Computed values

We ran GGA-PBEsol on a perfect crystal of fluorite NiSi2 (uniaxial extension normal to (113), 0 K, transverse dimensions held constant, no shearing, minimal periodic cell forbids slip, + = tension) and found that its normal stress under 18% tensile strain is 24.0 GPa, its normal stress under 21% tensile strain is 25.6 GPa, its normal stress under 22.5% tensile strain is 26.1 GPa, its normal stress under 23.25% tensile strain is 25.8 GPa, its normal stress under 24% tensile strain is 25.2 GPa and its normal stress under 27% tensile strain is 22.8 GPa.
We ran GGA-PBEsol on Tl on Au sites at the Σ9 (221)[1-10] STGB in fcc Au (1 Tl atom per 0.51 nm² of GB, loaded normal to the GB at 0 K, lateral dimensions fixed, 76-site bicrystal, minimum width 5.8 Å, GB spacing 13 Å, strain relative to the clean bicrystal length, tension positive) and found that its normal stress under 0% tensile strain is -0.9 GPa, its normal stress under 3% tensile strain is 4.2 GPa, its normal stress under 6% tensile strain is 7.7 GPa, its normal stress under 9% tensile strain is 9.8 GPa, its normal stress under 10.5% tensile strain is 10.5 GPa and its normal stress under 11.25% tensile strain is 10.9 GPa.
When Th substituting for Ir at the Σ5 (210)[001] symmetric tilt grain boundary in fcc Ir (one Th atom per 0.17 nm² of boundary, pulled along its normal at 0 K with the lateral lattice held, 30-site bicrystal 3.9 Å across at its narrowest with boundaries 13 Å apart, strain counted from the clean bicrystal's length, tension positive) is calculated with GGA-PBEsol (remark: not fully relaxed), the normal stress under 24% tensile strain is 16.0 GPa.
We ran r²SCAN on a perfect crystal of CsCl-type IrAl (pulled normal to (112) at 0 K with the lateral lattice held and no shear, in its smallest cell, which allows no slip, tension positive) and found that its normal stress under 18% tensile strain is 33.4 GPa, its normal stress under 21% tensile strain is 34.5 GPa, its normal stress under 24% tensile strain is 35.0 GPa, its normal stress under 27% tensile strain is 35.1 GPa, its normal stress under 27.75% tensile strain is 35.1 GPa and its normal stress under 28.5% tensile strain is 35.1 GPa.